Calculated properties

TiMnRhGa (I-4m2) by r2SCAN meta-GGA → n(Ti 3d) per atom summed over filled states 2.9, occupied Ti 3d band centre relative to the VBM -2.21 eV, n(Mn 3d) per atom summed over filled states 5.6, occupied Mn 3d band centre relative to the VBM -2.99 eV, n(Rh 4d) per atom summed over filled states 8.3, occupied Rh 4d band centre relative to the VBM -3.21 eV
tetragonal WPt12Ga3 (P4/mmm) by r2SCAN meta-GGA → n(Ga 4p) per atom summed over filled states 2.1, Ga 4p-band center vs. EF (occupied states) -5.02 eV
monoclinic Rb3HoY2Te6 (C2/m) by r²SCAN+rVV10 → enthalpy of formation -1.65 eV/atom
monoclinic InRuI6 (C2) by r²SCAN+rVV10 → mean atomic volume 36.2 Å3/atom
triclinic CoMnV4O12 (P1) by HSE06 hybrid DFT → max. abs. magnetic moment per Mn atom (within atomic spheres) 4.13 Bohr magnetons, max. abs. magnetic moment per Co atom (within atomic spheres) 2.61 Bohr magnetons
triclinic RbOsHBr6 (P1) by r²SCAN+rVV10 → mean Rb Bader volume 29.4 Å³, mean Os Bader volume 15.4 Å³, mean H Bader volume 3.4 Å³, mean Br Bader volume 34.5 Å³
tetragonal Ti3Rh4Cu (P4/mmm) by r2SCAN meta-GGA → volume-normalised absorption cross-section of a small spherical particle in water over 400–700 nm 8.1 μm²/μm³, volume-normalised absorption cross-section of a small spherical particle in water over 700–1350 nm 4.3 μm²/μm³
rhombohedral Ti2ZnC (R-3m) by r2SCAN meta-GGA → imaginary dielectric function ε2 (interband only) at 0.5 eV 23, imaginary dielectric function ε2 (interband only) at 0.75 eV 29, imaginary dielectric function ε2 (interband only) at 1 eV 32, imaginary dielectric function ε2 (interband only) at 1.25 eV 42, imaginary dielectric function ε2 (interband only) at 1.5 eV 22, imaginary dielectric function ε2 (interband only) at 2 eV 15
triclinic AmCl4 (P-1) by HSE06 hybrid DFT → theoretical bandgap 2.68 eV
trigonal Cr2Se3 (P-31c) by HSE06 hybrid DFT → theoretical bandgap Eg for a single spin orientation 2.00 eV
triclinic C9H14N2O2S2 (P-1) by HSE06 hybrid DFT → theoretical bandgap 3.60 eV
antiperovskite Ti3TlC by r2SCAN meta-GGA → shortest Ti–C bond length 2.12 angstrom, shortest Ti–Tl bond length 3.00 angstrom
tetragonal Rb2NaUF8 (I-4m2) by HSE06 hybrid DFT → theoretical bandgap 3.40 eV
triclinic Na2LiMnCl6 (P1) by r²SCAN+U → me* (DOS) 9.3 m_0, effective density of states at the conduction band edge at 300 K 7.1e+20 cm^-3, energy separation to the opposite-spin conduction band minimum 2.63 eV, effective mass (holes) 3.2 m_0, hole DOS mass mdh 2.2 m_0, effective DOS Nv (T = 300 K) 8.4e+19 cm^-3
Au2PtAl (P4mm) by r2SCAN meta-GGA → 5d-projected local density of states at the Fermi level per eV per gold atom 0.081, 5d-projected local density of states at the Fermi level per eV per platinum atom 0.27, 3p-projected local density of states at the Fermi level per eV per aluminum atom 0.24
tetragonal AmOBr (P4/nmm) by r2SCAN meta-GGA → electric field gradient Vzz at O -1.01 ×10²¹ V/m², η of the EFG at O 0.00, O quadrupolar coupling constant CQ (absolute value) 0.626 MHz, highest ν_NQR(O) 0.188 MHz, electric field gradient Vzz at Br -6.33 ×10²¹ V/m², η of the EFG at Br 0.00